{"compound": "an As vacancy near the interface of Al2O3 on Ga-terminated GaAs(001)", "system": "1.7 Å into the GaAs from interface 1, the upper cation-terminated (001) face of GaAs against Al2O3", "method": "HSE06", "remark": "one site in one model; one charge is only metastable; the defect moves or rebonds away from this site; includes a wider rearrangement of the stack; this method missed its lab check", "Et − Ev (-1/-2), GaAs [eV]": 2.08, "Et − Ev (-1/-3), GaAs [eV]": 1.34}